First-principles data

formula & space group & case & functional & remark & average electron effective mass [mₑ] \\
\hline
Li2TaNbO6 & R3 & +3% uniaxial strain along [0001] & DFT-PBEsol & doubtful & 1.41 \\